IrSn (P-3m1)
functional: optPBE-vdW
average DOS within approximately ±0.4 eV of the Fermi level: 0.432 states/eV per atom